Computed values

lanthanum nickel phosphide (LaNi₂P₂) in #139, +2% (001) biaxial strain by DFT-PBEsol → bulk resistivity × MFP, c direction 12.23 10⁻¹⁶ Ω m², energy relative to the unstrained structure 8.909 meV/atom, average of the two in-plane principal stresses (tension taken as positive) 4.673 GPa
Ba-Pt-Ga compound BaPt₂Ga₂ in #139 by DFT-PBEsol → bulk resistivity × MFP, c direction 21.97 10⁻¹⁶ Ω m²
Pd-Au compound PdAu₃ in #139 by DFT-PBEsol → bulk resistivity × MFP, c direction 9.675 10⁻¹⁶ Ω m², ΔE relative to Pmm2 -35.94 meV/atom
strontium rhodium germanide (SrRh₂Ge₂) in #139 by DFT (r2SCAN) → bulk resistivity × MFP, c direction 16.66 10⁻¹⁶ Ω m²